Simulation summary

1. AlPt3Sc2 (R-3m, rhombohedral): DFT-PBEsol atomic volume 16.6 Å^3/atom
2. CrV3Hf2 (R-3m, rhombohedral): DFT-HSE06 atomic volume 15.7 Å^3/atom
3. GaCa4P (P4/mmm, tetragonal): DFT-r2SCAN atomic volume 29.8 Å^3/atom
4. HgAg2SiSTe3 (Cm, monoclinic): DFT-HSE06 atomic volume 29.9 Å^3/atom
5. VTiGe4 (C2/m): PET-OMAD-S (machine-learned potential) atomic volume 15.0 Å^3/atom
6. WTiN (Imma, orthorhombic): PET-MAD-S 1.6 (machine-learned potential) atomic volume 12.0 Å^3/atom
7. SrBa2SO6 (Fm-3m, cubic): DFT-PBEsol atomic volume 13.4 Å^3/atom
8. GaPdSrBa (R3m, rhombohedral), at a pressure of 6 GPa: DFT-r2SCAN atomic volume 24.8 Å^3/atom
9. ZnAu2Pt (P4mm, tetragonal): r2SCAN+rVV10 atomic volume 15.8 Å^3/atom
10. antiperovskite tetracobalt nitride, ε_[111] = -2%, uniaxial: DFT-r2SCAN atomic volume 10.1 Å^3/atom
11. Zr3CuPtNiAl3 (P-6): DFT-PBEsol atomic volume 16.4 Å^3/atom
12. ZnN2F2 (C2/m), at 1 GPa: DFT (LDA) atomic volume 12.3 Å^3/atom